Calculated properties

Compound	System	Theory	Remark	Result
InGaZnO4 in the amorphous phase	O atom (bonded to 1 In, 1 Ga and 2 Zn; 2.71 Å from the defect) at an O vacancy holding one H (charge +1; as H on metal; the missing O was bonded to 2 In and 2 Zn; nearest metals In at 2.0 Å, Zn at 2.2 Å, Zn at 2.2 Å, In at 2.6 Å and Zn at 3.2 Å)	HSE06 on r2SCAN geometries	such values missed their lab check; a learned potential made the glass	quadrupole coupling C_Q of ¹⁷O -2.78 MHz
a-InGaZnO (In:Ga:Zn = 10:1:1)	O atom (bonded to 4 In; 3.32 Å from the defect) at interstitial H (charge -1; as H on metal; nearest metals In at 1.7 Å, In at 2.2 Å, Zn at 2.3 Å, Zn at 3.4 Å and In at 3.5 Å)	r²SCAN	such values missed their lab check; a learned potential made the glass; usually not the lowest form at this charge; includes a lasting rearrangement of the glass	quadrupole coupling C_Q of ¹⁷O -1.59 MHz; field-gradient asymmetry η 0.75
amorphous In-Zn oxide (In:Zn = 1:3)	O atom (bonded to 1 In and 4 Zn; 2.92 Å from the defect) at an O vacancy holding one H (charge +1; as H on metal; the missing O was bonded to 2 In and 2 Zn; nearest metals Zn at 1.8 Å, In at 2.2 Å, In at 2.4 Å, Zn at 2.6 Å and Zn at 3.0 Å)	LAK on r2SCAN geometries	such values missed their lab check; a learned potential made the glass	quadrupole coupling C_Q of ¹⁷O 2.18 MHz
In2O3 in the amorphous phase	O atom (bonded to 4 In at 2.06 to 2.28 Å), defect-free, quenched sample 4	r²SCAN	such values missed their lab check; a learned potential made the glass	quadrupole coupling C_Q of ¹⁷O -2.54 MHz; field-gradient asymmetry η 0.87
a-InGaZnO (In:Ga:Zn = 4:2:3)	O atom (bonded to 2 In and 2 Zn; 3.52 Å from the defect) at an O vacancy (charge 0; the missing O was bonded to 3 In and 1 Zn; nearest metals In at 1.8 Å, Zn at 1.8 Å, In at 2.5 Å, In at 3.1 Å and Zn at 3.6 Å)	r²SCAN	such values missed their lab check; a learned potential made the glass	quadrupole coupling C_Q of ¹⁷O 3.12 MHz; field-gradient asymmetry η 0.34
a-InGaZnO (In:Ga:Zn = 1:1:4)	O atom (bonded to 4 Zn; 3.61 Å from the defect) (the lower in coupling of 2 such) at interstitial H (charge +1; as a hydroxyl; nearest metals Zn at 2.3 Å, Zn at 2.4 Å, Zn at 2.4 Å, Zn at 2.6 Å and Zn at 2.7 Å)	r²SCAN	such values missed their lab check; a learned potential made the glass; includes a lasting rearrangement of the glass	quadrupole coupling C_Q of ¹⁷O -1.15 MHz; field-gradient asymmetry η 0.89
a-InGaZnO (In:Ga:Zn = 3:1:1)	O atom (bonded to 2 In and 1 Ga; 2.37 Å from the defect) at interstitial H (charge -1; as H on metal; nearest metals In at 1.8 Å, Ga at 1.8 Å, In at 3.1 Å, Ga at 3.1 Å and In at 3.4 Å)	r²SCAN	such values missed their lab check; a learned potential made the glass; usually not the lowest form at this charge	quadrupole coupling C_Q of ¹⁷O 5.59 MHz; field-gradient asymmetry η 0.56
amorphous In-Ga-Zn oxide (In:Ga:Zn = 1:3:2)	O atom (bonded to 2 In and 2 Ga; 2.39 Å from the defect) at an O vacancy (charge 0; the missing O was bonded to 1 In, 1 Ga and 2 Zn; nearest metals Ga at 1.5 Å, Zn at 1.5 Å, Zn at 2.3 Å, In at 2.7 Å and Ga at 3.4 Å)	r²SCAN	such values missed their lab check; a learned potential made the glass	quadrupole coupling C_Q of ¹⁷O 1.91 MHz; field-gradient asymmetry η 0.79
amorphous In-Ga-Zn oxide (In:Ga:Zn = 2:1:1)	O atom (bonded to 1 In and 2 Ga; 2.43 Å from the defect) at interstitial H (charge -1; as a hydroxyl; nearest metals Ga at 2.4 Å, Ga at 2.7 Å, In at 2.7 Å, Ga at 2.8 Å and Ga at 3.1 Å)	LAK on r2SCAN geometries	such values missed their lab check; a learned potential made the glass; the structure isn't a minimum in HSE06; it may ionize in a larger cell; metals trap two of the electrons, and in HSE06 such forms are almost never as stable as charge +1	quadrupole coupling C_Q of ¹⁷O 4.73 MHz
a-InGaZnO (In:Ga:Zn = 5:1:6)	O atom (bonded to 2 In and 2 Zn; to 2 In and 1 Zn without the defect; 3.82 Å from the defect) at an O vacancy holding one H (charge -1; as H on metal; the missing O was bonded to 2 In and 2 Zn; nearest metals In at 1.6 Å, In at 1.9 Å, In at 2.5 Å, Zn at 2.5 Å and Zn at 2.8 Å)	r²SCAN	such values missed their lab check; a learned potential made the glass; it may ionize in a larger cell; metals trap two of the electrons, and in HSE06 such forms are almost never as stable as charge +1; includes a lasting rearrangement of the glass	quadrupole coupling C_Q of ¹⁷O 2.18 MHz; field-gradient asymmetry η 0.57
a-InGaZnO (In:Ga:Zn = 2:2:1)	O atom (bonded to 1 In, 2 Ga and 1 Zn; 3.78 Å from the defect) at interstitial H (charge +1; as a hydroxyl; nearest metals In at 2.4 Å, In at 2.6 Å, Ga at 2.7 Å, In at 3.1 Å and In at 3.3 Å)	LAK on r2SCAN geometries	such values missed their lab check; a learned potential made the glass; includes a lasting rearrangement of the glass	quadrupole coupling C_Q of ¹⁷O -2.16 MHz
a-InGaZnO (In:Ga:Zn = 4:1:1)	O atom (bonded to 2 In and 2 Ga; 3.63 Å from the defect) at interstitial H (charge +1; as a hydroxyl; nearest metals Zn at 2.2 Å, Zn at 2.3 Å, In at 2.7 Å, In at 2.7 Å and In at 2.8 Å)	HSE06 on r2SCAN geometries	such values missed their lab check; a learned potential made the glass; includes a lasting rearrangement of the glass	quadrupole coupling C_Q of ¹⁷O 3.98 MHz
a-InGaZnO (In:Ga:Zn = 5:1:3)	O atom (bonded to 3 In and 1 Zn; 3.42 Å from the defect) at an O vacancy holding one H (charge -1; as H on metal; the missing O was bonded to 3 In and 1 Zn; nearest metals In at 1.7 Å, Zn at 2.1 Å, In at 2.5 Å, In at 2.6 Å and In at 3.4 Å)	LAK on r2SCAN geometries	such values missed their lab check; a learned potential made the glass; it may ionize in a larger cell; metals trap two of the electrons, and in HSE06 such forms are almost never as stable as charge +1; the sign means little, as η is near 1	quadrupole coupling C_Q of ¹⁷O 1.75 MHz
amorphous oxide of In and Zn in the atomic ratio 1:1	O atom (bonded to 4 In; 3.24 Å from the defect) at interstitial H (charge +1; as a hydroxyl; nearest metals Zn at 2.5 Å, Zn at 2.5 Å, In at 2.8 Å, In at 2.9 Å and In at 3.1 Å)	HSE06 on r2SCAN geometries	such values missed their lab check; a learned potential made the glass	quadrupole coupling C_Q of ¹⁷O -1.72 MHz
amorphous In-Ga oxide (In:Ga = 1:1)	O atom (bonded to 2 In and 1 Ga; 2.86 Å from the defect) at an O vacancy holding two H (charge 0; as two H on metals; the missing O was bonded to 1 In and 2 Ga; nearest metals Ga at 1.9 Å, Ga at 2.0 Å, In at 2.2 Å, In at 3.2 Å and Ga at 3.2 Å)	r²SCAN	such values missed their lab check; a learned potential made the glass	quadrupole coupling C_Q of ¹⁷O 5.16 MHz; field-gradient asymmetry η 0.29